When the (010) surface plane of RhAsS (Pca2<sub>1</sub>, No. 29) (film 5.8 angstroms in thickness) is calculated with HSE06 hybrid DFT, the specific surface energy is 1.5 J m-2.
When GaAl<sub>5</sub>P<sub>6</sub> (R3, No. 146) is calculated with HSE06 hybrid DFT, the computed largest gap near E<sub>F</sub> is 2.553 eV and the computed gap between the highest occupied and lowest unoccupied levels is 2.553 eV.